amorphous InGaZnO4 cooled from the melt at 3 K/ps, Ga atom (bonded to 4 O; 2.71 Å from the defect) at an O vacancy (charge +2; the missing O was bonded to 3 Ga; nearest metals Ga at 1.7 Å, Ga at 2.1 Å, Ga at 2.7 Å, Ga at 2.7 Å and In at 3.3 Å)
functional: DFT (r2SCAN)
remark: not checked against measurements; a learned potential made the glass; includes a lasting rearrangement of the glass; without the cell's charged background, about 0.2 eV higher per unit of positive charge; with the core hole its sign may differ
initial-state Ga 1s binding-energy shift (relative to its element's mean in the defect-free film): 0.15 eV
initial-state Ga 1s binding-energy shift (relative to the same atom without the defect): 0.09 eV

amorphous oxide with a metal composition of In:Ga:Zn = 2:3:1, Ga atom (bonded to 4 O and 1 H; to 5 O without the defect; 1.92 Å from the defect) at interstitial H (charge -1; as H on metal; nearest metals Ga at 1.5 Å, Ga at 1.9 Å, Ga at 3.1 Å, Ga at 3.6 Å and In at 3.8 Å)
functional: DFT (r2SCAN)
remark: not checked against measurements; a learned potential made the glass; usually not the lowest form at this charge; includes a lasting rearrangement of the glass; without the cell's charged background, about 0.2 eV higher per unit of positive charge; with the core hole its sign may differ
initial-state Ga 1s binding-energy shift (relative to its element's mean in the defect-free film): 0.05 eV
initial-state Ga 1s binding-energy shift (relative to the same atom without the defect): 0.01 eV

amorphous In-Ga oxide (In:Ga = 1:1), Ga atom (bonded to 4 O; 3.94 Å from the defect) at an O vacancy (charge 0; the missing O was bonded to 1 In and 2 Ga; nearest metals Ga at 1.5 Å, Ga at 1.6 Å, In at 2.3 Å, In at 3.5 Å and Ga at 3.6 Å)
functional: DFT (r2SCAN)
remark: not checked against measurements; a learned potential made the glass; includes a lasting rearrangement of the glass; with the core hole its sign may differ
initial-state Ga 1s binding-energy shift (relative to its element's mean in the defect-free film): 0.14 eV
initial-state Ga 1s binding-energy shift (relative to the same atom without the defect): 0.10 eV

amorphous In-Ga-Zn oxide (In:Ga:Zn = 1:1:4), Ga atom (bonded to 4 O; 3.06 Å from the defect) at an O vacancy holding one H (charge -1; as H on metal; the missing O was bonded to 1 In and 2 Zn; nearest metals Zn at 1.9 Å, Zn at 1.9 Å, In at 2.5 Å, Zn at 3.0 Å and Ga at 3.1 Å)
functional: DFT (r2SCAN)
remark: not checked against measurements; a learned potential made the glass; metals trap two of the electrons, and in HSE06 such forms are almost never as stable as charge +1; includes a lasting rearrangement of the glass; without the cell's charged background, about 0.2 eV higher per unit of positive charge; with the core hole its sign may differ
initial-state Ga 1s binding-energy shift (relative to its element's mean in the defect-free film): 0.13 eV
initial-state Ga 1s binding-energy shift (relative to the same atom without the defect): 0.04 eV

amorphous Ga2O3, Ga atom (with a share of the trapped electrons; neighbours O at 1.86, 1.94, 1.94 and 2.12 Å; nearest metal Ga at 2.54 Å; 1.7 Å from the defect) at an O vacancy (charge 0; the missing O was bonded to 3 Ga; nearest metals Ga at 1.5 Å, Ga at 1.7 Å, Ga at 2.0 Å, Ga at 2.8 Å and Ga at 3.1 Å)
functional: DFT (r2SCAN)
remark: not checked against measurements; a learned potential made the glass; with the core hole its sign may differ
initial-state Ga 1s binding-energy shift (relative to its element's mean in the defect-free film): 0.37 eV
initial-state Ga 1s binding-energy shift (relative to the same atom without the defect): 0.28 eV

amorphous In-Ga-O with In:Ga = 3:1, Ga atom (bonded to 4 O; 2.77 Å from the defect) at an O vacancy holding two H (charge 0; as two H on metals; the missing O was bonded to 1 In and 2 Ga; nearest metals Ga at 1.9 Å, Ga at 2.0 Å, In at 2.3 Å, In at 3.2 Å and Ga at 3.2 Å)
functional: DFT (r2SCAN)
remark: not checked against measurements; a learned potential made the glass; with the core hole its sign may differ
initial-state Ga 1s binding-energy shift (relative to its element's mean in the defect-free film): -0.21 eV
initial-state Ga 1s binding-energy shift (relative to the same atom without the defect): 0.00 eV

amorphous oxide with a metal composition of In:Ga:Zn = 4:1:1, Ga atom (bonded to 4 O; to 5 O without the defect; 2.25 Å from the defect) at an O vacancy (charge +2; the missing O was bonded to 3 In and 1 Ga; nearest metals In at 2.2 Å, Ga at 2.2 Å, In at 2.4 Å, In at 2.7 Å and Zn at 3.0 Å)
functional: DFT (r2SCAN)
remark: not checked against measurements; a learned potential made the glass; includes a lasting rearrangement of the glass; without the cell's charged background, about 0.2 eV higher per unit of positive charge; with the core hole its sign may differ
initial-state Ga 1s binding-energy shift (relative to its element's mean in the defect-free film): 0.46 eV
initial-state Ga 1s binding-energy shift (relative to the same atom without the defect): 0.47 eV

amorphous oxide with a metal composition of In:Ga:Zn = 1:2:1, Ga atom (bonded to 5 O; 3.31 Å from the defect) at interstitial H (charge +1; as a hydroxyl; nearest metals Ga at 2.4 Å, In at 2.6 Å, In at 2.7 Å, In at 2.9 Å and In at 3.0 Å)
functional: DFT (r2SCAN)
remark: not checked against measurements; a learned potential made the glass; without the cell's charged background, about 0.2 eV higher per unit of positive charge; with the core hole its sign may differ
initial-state Ga 1s binding-energy shift (relative to its element's mean in the defect-free film): -0.02 eV
initial-state Ga 1s binding-energy shift (relative to the same atom without the defect): -0.13 eV